First-principles data

According to r2SCAN with HSE06's shift, amorphous La64Si28Zr8 oxide (remark: a learned potential made the glass) has a calculated Tauc gap of 5.56 eV and a refractive index at 633 nm of 1.953.

At the r2SCAN+rVV10 level, amorphous Zr90Ta10 oxide (remark: a learned potential made the glass) shows a density of 5.782 g/cm³, a Young's modulus of 130 GPa, a mean coordination of the cations of 6.47, a mean bond length of 2.123 Å and a formation energy of -3.59 eV/atom.

According to r2SCAN+D3, amorphous Ge18Te82 (remark: a learned potential made the glass) has a formation energy of 0.0807 eV/atom.

According to r2SCAN with HSE06's shift, non-crystalline Ta0.5Nb0.31Hf0.19Ox (remark: a learned potential made the glass) has a calculated Tauc gap of 4.45 eV and a refractive index at 633 nm of 2.092.

According to r²SCAN, non-crystalline Sn0.55Zn0.25Si0.2Ox (remark: a learned potential made the glass) has a static dielectric constant of 12.5.

According to r2SCAN+rVV10, non-crystalline yttrium hafnium oxynitride (Y0.55Hf0.45O1.109N0.41) (remark: a learned potential made the glass) has a density of 7.175 g/cm³, a Young's modulus of 128 GPa, a mean coordination of the cations of 5.90, a mean bond length of 2.231 Å and a formation energy of -3.21 eV/atom.

According to r2SCAN with HSE06's shift, non-crystalline In0.65Si0.3Zn0.05Ox (remark: a learned potential made the glass) has a refractive index at 633 nm of 1.922.

According to r²SCAN, amorphous B58Na30Ba12 oxide (remark: a learned potential made the glass) has a static dielectric constant of 6.82.

At the a learned potential level, amorphous As39Ge11.5Te37.1Se12.4 shows a density of 4.952 g/cm³, a number density of 31.49 atoms/nm³ and a mean coordination of 2.674.

According to r2SCAN+rVV10, non-crystalline Se0.84Ge0.16 (remark: a learned potential made the glass) has a density of 4.188 g/cm³, a Young's modulus of 12.2 GPa, a mean coordination of 2.32, a mean bond length of 2.371 Å and a formation energy of -0.0578 eV/atom.

According to r2SCAN with HSE06's shift, amorphous Al57Si36P7 oxide (remark: a learned potential made the glass) has a calculated Tauc gap of 6.36 eV and a refractive index at 633 nm of 1.552.

According to r2SCAN+rVV10, non-crystalline B0.7Li0.3Ox (remark: a learned potential made the glass) has a Young's modulus of 54.0 GPa, a mean bond length of 1.615 Å and a formation energy of -2.52 eV/atom.

According to r²SCAN, non-crystalline hafnium aluminum yttrium oxynitride (Hf0.69Al0.17Y0.14O0.738N0.738) (remark: a learned potential made the glass) has a static dielectric constant of 21.9.

According to r2SCAN+rVV10, non-crystalline Sn0.46Zn0.23Zr0.19In0.12Ox (remark: a learned potential made the glass) has a density of 6.224 g/cm³, a Young's modulus of 130 GPa, a mean coordination of the cations of 5.66, a mean bond length of 2.087 Å and a formation energy of -2.12 eV/atom.

At the a learned potential level, non-crystalline silicon lanthanum aluminum oxynitride (Si0.76La0.15Al0.09O1.344N0.357) shows a density of 3.173 g/cm³, a number density of 72.57 atoms/nm³ and a mean coordination of the cations of 4.44.

According to r²SCAN, non-crystalline indium gallium tin oxide (Ga/(In+Ga+Sn) = 0.37, Sn/(In+Ga+Sn) = 0.19) (remark: a learned potential made the glass) has a static dielectric constant of 14.2.